As4Se2S3 (No. 15) was studied in r²SCAN-L, where its onset of strong absorption (10 per μm) equals 1.692 eV, its reflectance at 589 nm equals 35.90 %, its refractive index at 589 nm equals 3.717, its refractive index at 193 nm equals 1.809 and its extinction coefficient at 193 nm equals 1.776.
wurtz-stannite copper zinc silicon sulfide (+0.75% uniaxial strain parallel to [001]) was studied in r2SCAN meta-GGA, where its onset of strong absorption (10 per μm) equals 3.197 eV, its reflectance at 589 nm equals 23.55 %, its refractive index at 589 nm equals 2.885, its extinction coefficient at 589 nm equals 0.047, its refractive index at 193 nm equals 2.570 and its extinction coefficient at 193 nm equals 1.573.
zinc bismuth oxide (ZnBi2O6) (No. 58) was studied in r2SCAN meta-GGA (remark: doubtful: two programs disagree under PBEsol), where its onset of strong absorption (10 per μm) equals 1.611 eV and its refractive index at 589 nm equals 2.629.
Measurements on unstrained SnO2 (rutile, P42/mnm) find a refractive index of 1.9968 (tetragonal). Within LAK, alpha-PbO2-type tin dioxide (No. 60) (under uniaxial strain of +2.4% in the [001] direction, other dimensions fixed) is found to have an onset of strong absorption (10 per μm) of 4.277 eV, a reflectance at 589 nm of 11.54 %, a refractive index at 589 nm of 2.029, an extinction coefficient at 589 nm of 0.003, a refractive index at 193 nm of 2.184 and an extinction coefficient at 193 nm of 0.482.
cubic double perovskite strontium aluminum tantalate was studied in HSE06 hybrid DFT, where its onset of strong absorption (10 per μm) equals 5.500 eV, its reflectance at 589 nm equals 11.62 %, its refractive index at 589 nm equals 2.035, its extinction coefficient at 589 nm equals 0.000, its refractive index at 193 nm equals 2.355 and its extinction coefficient at 193 nm equals 1.664.
Mg2ZnCdO4 (C2/m) was studied in r2SCAN meta-GGA, where its onset of strong absorption (10 per μm) equals 3.832 eV, its reflectance at 589 nm equals 11.29 %, its refractive index at 589 nm equals 2.012, its extinction coefficient at 589 nm equals 0.000, its refractive index at 193 nm equals 2.067 and its extinction coefficient at 193 nm equals 0.601.
double perovskite Ba2YSbO6 was studied in SCAN+rVV10, where its onset of strong absorption (10 per μm) equals 5.798 eV, its reflectance at 589 nm equals 11.43 %, its refractive index at 589 nm equals 2.022, its extinction coefficient at 589 nm equals 0.000, its refractive index at 193 nm equals 2.870 and its extinction coefficient at 193 nm equals 0.713.
SrNiH6 (R-3m) was studied in r²SCAN+rVV10, where its onset of strong absorption (10 per μm) equals 2.998 eV, its reflectance at 589 nm equals 17.93 %, its refractive index at 589 nm equals 2.469, its extinction coefficient at 589 nm equals 0.000, its refractive index at 193 nm equals 1.514 and its extinction coefficient at 193 nm equals 0.798.
lithium tantalum oxide (Li7TaO6) (No. 146) (strained +2.25% in shear between [0001] and [11-20]) was studied in HSE06 hybrid DFT, where its onset of strong absorption (10 per μm) equals 6.434 eV, its reflectance at 589 nm equals 7.823 %, its refractive index at 589 nm equals 1.777, its extinction coefficient at 589 nm equals 0.000, its refractive index at 193 nm equals 2.592 and its extinction coefficient at 193 nm equals 0.125.
HfSe3 (hafnium triselenide) (No. 11) was studied in r2SCAN meta-GGA, where its onset of strong absorption (10 per μm) equals 1.805 eV, its reflectance at 589 nm equals 33.71 %, its refractive index at 589 nm equals 3.555, its extinction coefficient at 589 nm equals 0.838, its refractive index at 193 nm equals 1.856 and its extinction coefficient at 193 nm equals 2.066.
Within PBE0, Cs2RbSbF6 (No. 225) is found to have an onset of strong absorption (10 per μm) of 5.968 eV, a reflectance at 589 nm of 4.596 %, a refractive index at 589 nm of 1.546, an extinction coefficient at 589 nm of 0.000, a refractive index at 193 nm of 2.052 and an extinction coefficient at 193 nm of 0.602.
SrCaBi4O8 (Cm) was studied in SCAN+rVV10, where its onset of strong absorption (10 per μm) equals 3.289 eV, its reflectance at 589 nm equals 17.39 %, its refractive index at 589 nm equals 2.431, its extinction coefficient at 589 nm equals 0.000, its refractive index at 193 nm equals 1.970 and its extinction coefficient at 193 nm equals 1.234.
Within rVV10, CH6N3O4Re (No. 2) (at 4 GPa) is found to have an onset of strong absorption (10 per μm) of 3.938 eV, a reflectance at 589 nm of 13.66 %, a refractive index at 589 nm of 2.173, an extinction coefficient at 589 nm of 0.000, a refractive index at 193 nm of 1.972 and an extinction coefficient at 193 nm of 1.081.
Within DFT (PBEsol), pyrite-type GeN2 (Pa-3) (-1% uniaxial strain along [111]) is found to have an onset of strong absorption (10 per μm) of 3.538 eV, a reflectance at 589 nm of 23.06 %, a refractive index at 589 nm of 2.848, an extinction coefficient at 589 nm of 0.000, a refractive index at 193 nm of 2.476 and an extinction coefficient at 193 nm of 1.892.
Cs6BiSbTe6 (No. 160) was studied in HSE06 hybrid DFT, where its onset of strong absorption (10 per μm) equals 2.630 eV, its reflectance at 589 nm equals 19.45 %, its refractive index at 589 nm equals 2.578, its extinction coefficient at 589 nm equals 0.018, its refractive index at 193 nm equals 1.674 and its extinction coefficient at 193 nm equals 1.747.
Within GW (G0W0 from r²SCAN), Bi3GaS3Te3 (No. 6) is found to have an onset of strong absorption (10 per μm) of 2.156 eV, a reflectance at 589 nm of 42.56 %, a refractive index at 589 nm of 4.721, an extinction coefficient at 589 nm of 0.386, a refractive index at 193 nm of 0.932 and an extinction coefficient at 193 nm of 1.869.